Crystal & Functional & new Hf–H bond length in the first product [Å] & Mayer's bond order for the new hafnium-hydrogen bond in the first-listed product & Hirshfeld stockholder charge on the first product's hafnium atom [e] & r_Al–Cl (new bond in product 2) [Å] & MBO(Al–Cl) for the new bond in the second product & Hirshfeld charge on Al in the second product [e] \\
\hline
gas-phase ligand-exchange reaction HfHCl$_{3}$ + AlH$_{3}$ → HfH$_{2}$Cl$_{2}$ + AlH$_{2}$Cl & ωB97X-D3(BJ) & 1.84 & 0.97 & 0.69 & 2.10 & 1.18 & 0.52 \\